{"formula": "gaseous Br2", "case": "name: bromine", "xc": "ωB97M-V//ωB97X-D3(BJ)", "Br 4p character of the vertically ionized orbital [%]": 100, "root-mean-square orbital radius r_rms of the electron removed by vertical ionization [angstrom]": 1.7}
{"formula": "polar orthorhombic (Pca21) HfO2 with La on 3.12% of the cation sites, Gd on 3.12% of the cation sites and compensating vacancies on 1.56% of the O sites", "case": "stress-free, one quasi-random Hf30LaGdO63 cell", "xc": "r2SCAN", "remark": "not checked against measurements", "VRH bulk modulus [GPa]": 206, "GH [GPa]": 108}
{"formula": "NH3 adsorbed on α-quartz SiO2(10-10) with 7.6 vicinal silanols per nm²", "case": "adsorbed as the whole molecule, 0.76 per square nanometre", "xc": "RPBE-D3//r2SCAN+rVV10", "remark": "the same calculation in r2SCAN+rVV10 missed its lab check", "E_slab+ads − E_slab − E_ads,free [eV]": -0.66}
{"formula": "dissociative electron attachment to gas-phase VCl4 yielding Cl⁻ and VCl3", "xc": "ωB97M-V//ωB97X-D3(BJ)", "remark": "not checked against measurements; unsure, as CCSD(T) disagrees", "0 K thermochemical limit for the reaction [eV]": -0.75}
{"formula": "melt-quenched amorphous InGaZnO4 (quench rate 270 K/ps)", "case": "O atom (bonded to 2 In, 1 Ga and 1 Zn; 3.41 Å from the defect) at interstitial H (charge +1; as a hydroxyl; nearest metals In at 2.4 Å, In at 2.6 Å, Zn at 2.8 Å, Zn at 2.8 Å and Ga at 2.8 Å)", "xc": "r2SCAN", "remark": "such values missed their lab check; a learned potential made the glass", "nuclear quadrupole coupling constant C_Q of ¹⁷O [MHz]": 3.13, "asymmetry parameter of the nuclear quadrupole interaction": 0.88}
{"formula": "gaseous Co(EtCp)H", "case": "name: (ethylcyclopentadienyl)hydridocobalt", "xc": "ωB97X-D3(BJ)", "smallest cobalt–carbon internuclear separation (central atom to ligand) [angstrom]": 2.184, "longest Co(center)–C(ligand) distance [angstrom]": 2.298, "Co–H interatomic distance (central atom to ligand) [angstrom]": 1.577, "EtCp-Co-H angle [degrees]": 147}
{"formula": "the reaction Al(CH3)Cl* → AlCl* + CH3* on Al/Ni-terminated NiAl(110)", "xc": "optB88-vdW//rev-vdW-DF2", "remark": "the same calculation in rev-vdW-DF2 missed its lab check", "intrinsic activation energy of the surface step, from the adsorbed reactant [eV]": 0.78}
{"formula": "gas-phase reaction SiMe(NMe2)3 → Si(NMe2)3 + Me", "xc": "ωB97M(2)//PBE0-D3(BJ)", "bond dissociation enthalpy at 298 K [kJ mol⁻¹]": 393.0}
{"formula": "the aqueous cleavage of the Sn-O bond of Sn(CH3)(OH)2-OSn(OH)2CH3 (a cluster model of a tin-oxo resist) by HO2⁻ (keeping its O-O bond)", "case": "3 further explicit waters, etchant at 1 mol/L, a path on which the metal first binds the new group", "xc": "B3LYP-D4/C-PCM", "remark": "this method missed its lab check; rough, as its top isn't a saddle; the metal has fewer neighbors than in many solids, so may react far more easily than its film; the metal may hold too few waters; ωB97M-V's barriers on metals are below measured ones; forms with a further bridge, which can be much lower, were left out", "G(top) − G(bottom) at 25 °C for the two points that set the ωB97M-V barrier [kJ mol⁻¹]": 31.5}
{"formula": "thermal atomic layer deposition of Ru on Ru(0001) using Ru(EtCp)2 and N2O", "case": "doses: 10 Pa for 2 s then 100 Pa for 10 s, with 5 s purges", "xc": "a mean-field microkinetic model on optB88-vdW//rev-vdW-DF2 (worse than guessing on published processes)", "remark": "this model missed its lab check; the model has no sink for the precursor's carbon, so any that stays limits growth; self-limited growth, with solid C favoured", "net areal density of Ru atoms added per cycle at 300 °C [atoms/nm²]": 0.64}
{"formula": "O vacancy near the interface of nitrided SiO2 on Si(001)", "case": "0.2 Å into the amorphous SiO2 from interface 1, total charge 0, reaction: Si-Si + H2 → Si-H + H-Si", "xc": "r2SCAN", "remark": "one path at one site in one model; an end point may not be fully relaxed; not checked against measurements", "Ea,fwd [eV]": 1.46, "back-reaction barrier, Eb,rev [eV]": 1.80, "energy difference between final and initial states, E_f − Ei [eV]": -0.34}
{"formula": "monoclinic HfO2", "sg": "P21/c", "case": "Te dopant on an O site, 4-fold Hf-coordinated O site, mean distance 2.20 Å, total magnetic moment 1 μB for q = +5 and 0 μB for q = +4, metastable configuration for q = +5", "xc": "DD-r2SCAN", "remark": "it has rearranged away from the named sites; one charge is never the lowest (negative U); an unsure charge correction", "(5+/4+) level relative to the valence band maximum [eV]": 1.12, "(5+/4+) level's depth below the conduction band minimum [eV]": 5.46}
{"formula": "β-Si3N4", "sg": "P63/m", "case": "complex formed by a missing N atom and an O dopant on a N site, charge +1, spin 1/2, on the N site with 3 Si at a mean 1.73 Å and the N site with 3 Si at a mean 1.74 Å, about Cs symmetry, nucleus: N with 3 Si at 1.75 to 1.77 Å, 3.89 Å from the atom with the most spin", "xc": "r2SCAN on HSE06 geometries", "remark": "this charge is never the stable one; in a test radical the isotropic part was over 25% off the all-electron value", "¹⁴N isotropic hyperfine coupling constant [MHz]": 2.30, "nitrogen-14 anisotropic hyperfine parameter (A∥ − a)/2 [MHz]": 0.26}
{"formula": "the aqueous cleavage of the Ge-O bond of GeH2(GeH3)-OH (a cluster model of germanium) by H3PO4", "case": "3 further explicit waters, etchant at 1 mol/L, associative path", "xc": "ωB97M-V/SMD//B3LYP-D4", "remark": "this method missed its lab check; no saddle was found, so a constrained structure stands in for it", "Eel(TS2, Ge–O cleavage) − Eel(separated reactants) [kJ mol⁻¹]": -36.6}
{"formula": "Ge substituting for one Si atom at a depth of 0.6 Å in Si-terminated C54 TiSi2(111)", "case": "lattice constants ordered a < b < c", "xc": "rev-vdW-DF2", "remark": "the clean surface is partly reconstructed", "Ge height above the topmost atoms of the clean surface [angstrom]": -0.40, "off-site relaxation distance of germanium [angstrom]": 0.23, "closest germanium–silicon contact distance [angstrom]": 2.48, "closest germanium–titanium contact distance [angstrom]": 2.51, "Ge Bader charge [e]": -0.64, "Δr_max (host atoms) [angstrom]": 0.04}
{"formula": "antiparallel stack of one upper PtS2 layer and one lower GaS layer with the AbbA BaC stacking pattern", "case": "stacking notation starts at the bottom, capitals mark anions, common in-plane lattice imposed on the layers", "xc": "HSE06 on r2SCAN+rVV10 geometries", "remark": "not checked against measurements", "vacuum-aligned VBM (upper-side vacuum as zero, at 0.23 of the Γ-to-K path) [eV]": -6.609, "layer-resolved VBM weight (layer 1, numbered bottom to top) [%]": 60, "layer-resolved VBM weight (layer 2, numbered bottom to top) [%]": 40, "conduction band minimum (CBM) relative to the top-side vacuum level, at 0.46 of the way from Γ to M [eV]": -4.383, "CBM weight on layer 1 from the bottom [%]": 2, "CBM weight on layer 2 from the bottom [%]": 98}